Relaxed structures from a DFT study of gaseous NbF5(OMe2); name: (dimethyl ether)pentafluoroniobium

They can include metastable forms and fragments. An ion may have rearranged or come apart. Learned potentials proposed many of the starting structures.

The neutral form of NbF5(OMe2) (2 C, 5 F, 6 H, 1 Nb and 1 O atoms, singlet), relaxed in ωB97X-D3(BJ):
15
pbc="F F F"
Nb 1.096 -0.639 1.237
F 1.953 0.946 0.712
F 1.953 -1.503 -0.187
F 2.236 -1.138 2.587
F -0.089 0.407 2.25
F -0.132 -2.047 1.366
C 0.181 0.669 -1.567
O -0.306 -0.054 -0.428
C -1.696 0.174 -0.157
H 1.211 0.343 -1.748
H 0.159 1.751 -1.364
H -0.448 0.427 -2.437
H -1.854 1.22 0.147
H -1.988 -0.501 0.655
H -2.277 -0.056 -1.063

The cation of NbF5(OMe2) (2 C, 5 F, 6 H, 1 Nb and 1 O atoms, charge +1, doublet), relaxed in ωB97X-D3(BJ):
15
pbc="F F F"
Nb 1.342 1.359 1.918
F -0.003 1.004 0.588
F 1.893 -0.362 1.521
F 2.703 1.503 3.14
F 1.919 2.769 0.927
F 0.037 1.662 3.146
C -1.521 0.002 -1.816
O -0.366 -0.794 -1.738
C -0.243 -1.777 -0.736
H -1.299 0.849 -1.118
H -2.409 -0.537 -1.45
H -1.59 0.388 -2.842
H 0.652 -1.485 -0.147
H 0.033 -2.709 -1.27
H -1.149 -1.871 -0.125

The anion of NbF5(OMe2) (2 C, 5 F, 6 H, 1 Nb and 1 O atoms, charge -1, doublet), relaxed in ωB97X-D3(BJ):
15
pbc="F F F"
Nb 1.352 -0.135 1.085
F 2.543 -0.138 -0.523
F 1.292 -2.043 1.031
F 2.836 0.21 2.28
F 0.842 1.686 0.684
F 0.035 -0.15 2.592
C -0.223 0.048 -1.7
O -0.46 -0.411 -0.374
C -1.709 0.028 0.147
H 0.773 -0.31 -1.988
H -0.227 1.151 -1.725
H -1 -0.352 -2.376
H -1.745 1.131 0.166
H -1.776 -0.347 1.175
H -2.532 -0.369 -0.476

The neutral form of NbF4(OMe2) (2 C, 4 F, 6 H, 1 Nb and 1 O atoms, doublet), relaxed in ωB97X-D3(BJ):
14
pbc="F F F"
Nb 0.298 0.772 1.643
F -1.515 1.079 1.269
F 1.705 1.74 0.828
F 1.025 -0.878 2.208
F 0.196 1.665 3.316
C 0.118 0.552 -1.539
O 0.229 -0.252 -0.359
C -0.466 -1.501 -0.457
H 0.747 1.438 -1.384
H 0.487 -0.017 -2.406
H -0.932 0.848 -1.698
H -0.244 -2.064 0.458
H -0.098 -2.057 -1.333
H -1.55 -1.324 -0.547

The cation of NbF4(OMe2) (2 C, 4 F, 6 H, 1 Nb and 1 O atoms, charge +1, singlet), relaxed in ωB97X-D3(BJ):
14
pbc="F F F"
Nb 0.362 0.802 1.612
F -1.14 1.744 1.24
F 1.87 1.392 0.801
F 0.249 -0.894 2.249
F 0.683 1.541 3.231
C -0.115 0.613 -1.449
O -0.027 -0.206 -0.245
C -0.322 -1.613 -0.513
H 0.17 1.641 -1.19
H 0.587 0.213 -2.194
H -1.15 0.588 -1.817
H -0.22 -2.162 0.427
H 0.403 -1.977 -1.255
H -1.349 -1.683 -0.897

The anion of NbF4(OMe2) (2 C, 4 F, 6 H, 1 Nb and 1 O atoms, charge -1, singlet), relaxed in ωB97X-D3(BJ):
14
pbc="F F F"
Nb 0.876 1.691 1.882
F -0.771 1.571 0.893
F 1.783 0.758 0.462
F 2.554 2.1 2.712
F -0.075 2.291 3.433
C -0.416 -0.221 -1.969
O -0.732 -1.546 -1.577
C -0.582 -1.719 -0.179
H -0.546 -0.165 -3.062
H -1.078 0.514 -1.477
H 0.623 0.041 -1.701
H -0.829 -2.767 0.05
H -1.256 -1.048 0.385
H 0.451 -1.5 0.147
